Computed values

monoclinic intermetallic Nb$_2$Mo$_4$IrAl (Pm)
functional: PBEsol
V/N: 16 Å^3/atom

tetragonal intermetallic TiPtNiZn (I-4m2)
functional: SevenNet-0 (machine-learned potential)
remark: doubtful: it relaxed to a cell whose proportions differ from the given one's by over 8%
V/N: 14 Å^3/atom

cubic intermetallic Nb$_3$Pd (Pm-3n)
functional: PET-OMat-S (machine-learned potential)
V/N: 18 Å^3/atom

CoIr3Sb4Te4 (R3), -2.4% biaxial strain in the (0001) plane
functional: PBEsol
V/N: 21 Å^3/atom

tetragonal K$_2$HgF$_5$ (potassium mercury fluoride) (P4/mmm)
functional: r²SCAN
V/N: 19 Å^3/atom

rhombohedral CdScS$_2$ (cadmium scandium sulfide) (R-3m)
functional: PET-OMAD-S (machine-learned potential)
V/N: 19 Å^3/atom

Al2BAs3 (I-4m2), at 4 GPa
functional: PET-OMAD-S (machine-learned potential)
V/N: 19 Å^3/atom

tetragonal MgAg$_2$SnTe$_4$ (magnesium silver tin telluride) (P-42m)
functional: SevenNet-l3i5 (machine-learned potential)
V/N: 34 Å^3/atom

orthorhombic Ag$_2$SiS$_3$ (Cmc2$_1$)
functional: PBEsol
V/N: 21 Å^3/atom

tetragonal Lu$_2$SiGeS$_2$ (P-4m2)
functional: HSE06
V/N: 19 Å^3/atom

orthorhombic BaSnZnSb$_2$ (barium tin zinc antimonide) (Cmc2$_1$)
functional: r²SCAN
V/N: 32 Å^3/atom

zincblende BeS, biaxial ε$_∥$ = +2%, (110) plane
functional: PET-MAD-S 1.6 (machine-learned potential)
V/N: 15 Å^3/atom